First-principles data

Calculations on intact adsorbed SiH3Cl on hydroxylated monoclinic HfO2(-111), with 2.3 terminal OH and 2.3 bridging OH per nm² (coverage 0.76 per nm²) with r2SCAN on r2SCAN+rVV10 geometries (remark: partly dissociated, with a bond stretched by over 18%; at best metastable, as a reacted form is lower) yield an E_vac(with adsorbate) − E_vac(without adsorbate) of 0.20 eV. With HSE06 ΔSCF on r2SCAN geometries, we obtain for an In atom (neighbours O at 2.09, 2.11, 2.19, 2.25, 2.26 and 2.37 Å; nearest metal Zn at 3.05 Å; 3.0 Å from the defect) at interstitial H (charge +1; as a hydroxyl; nearest metals Zn at 2.5 Å, In at 2.8 Å, In at 2.9 Å, In at 2.9 Å and In at 3.0 Å) in amorphous indium gallium zinc oxide with an atomic ratio of In:Ga:Zn = 10:1:1 (remark: not checked against measurements; a learned potential made the glass; without the cell's charged background, about 0.2 eV higher per unit of positive charge) an In 3d core-level binding energy shift relative to the In average in the defect-free film of -0.06 eV. Calculations on a Cd substitutional on Si (Cd_Si) in zircon-type hafnium orthosilicate with G₀W₀@r2SCAN + r2SCAN relaxation energies (remark: may be too deep; the host's gap may be too narrow; the carriers probably lie mostly on the host's atoms; not converged with the cell's size; not checked against measurements) yield a (+2/+1) defect level above the top of the valence band of 1.33 eV. Calculations on the reaction Ru(EtCp)(dmpd)* + H* → Ru(EtCp)* + Hdmpd* on Ru(10-15) (Hdmpd: 2,4-dimethyl-1,3-pentadiene, dmpd: 2,4-dimethylpentadienyl) with harmonic transition-state theory on optB88-vdW//rev-vdW-DF2 (remark: the same calculation in rev-vdW-DF2 missed its lab check on barriers; an adsorbate's ring lies on the surface, and has nearly left its metal; the barrier may be far too high, as the path may not begin at the reactant's lowest pose; only an estimate, as no saddle converged) yield a common logarithm of the rate constant of the back reaction in s⁻¹ per site, at 300 °C and unit coverages of -16.0.